| Compound | System | Theory | Remark | ΔE‡ relative to the separated reactants [eV] |
|---|---|---|---|---|
| bare amorphous HfO2 surface | reaction HfCl4 → HfCl3* + Cl*, 1.19 nm² surface unit cell | HSE06-D3(BJ)//r2SCAN+rVV10 | r2SCAN+rVV10 missed its lab check on barriers; an unconfirmed saddle; one patch of a glass that a learned potential made; other bonds change too | -3.94 |